Calculated properties

Calculations on the etch step (*NH)2(*O)SiF + H(g) → (*NH)2SiHF + *O• (H• breaking the Si-O back bond, from the Si side; NH in place of two of the site's O neighbours) on α-cristobalite SiO2(101) with 4.9 single silanols per nm² (1.63 nm² cell) with RPBE//r2SCAN+rVV10 (remark: not checked against measurements) yield an energy of adsorption before reaction (negative = favourable) of 0.04 eV and a relative energy of the product (separated reactants = 0) of 1.91 eV.